{"compound": "free-standing HfO2 slab (parent phase: monoclinic P21/c, orientation: (111), cation layers: 5)", "system": "surface loading of 3 NH3 for every 49 Å² of each face", "method": "PBEsol on r²SCAN+rVV10 geometries", "remark": "not checked against measurements; sensitive to the arrangement of H", "magnitude of the difference between its faces' vacuum levels [eV]": 0.01}